Computed values

r2SCAN predicts that Sr2Mg6RhIr [Fm-3m, no. 225] has a Sr 4d PDOS at EF (states/eV/Sr atom) of 0.87, a Rh 4d PDOS at EF (states/eV/Rh atom) of 0.14 and an Ir 5d PDOS at EF (states/eV/Ir atom) of 0.11.
r2SCAN predicts that V2MoRh [Cmcm] has a V 3d PDOS at EF (states/eV/V atom) of 1.12, a Mo 4d PDOS at EF (states/eV/Mo atom) of 0.23 and a Rh 4d PDOS at EF (states/eV/Rh atom) of 0.54.
r2SCAN gives Ti2Ag [Cmcm] a Ti 3d PDOS at EF (states/eV/Ti atom) of 0.98 and an Ag 4d PDOS at EF (states/eV/Ag atom) of 0.057.
r2SCAN predicts that Cu7Ag [P4/mmm, no. 123] has a Cu 3d PDOS at EF (states/eV/Cu atom) of 0.099 and an Ag 4d PDOS at EF (states/eV/Ag atom) of 0.059.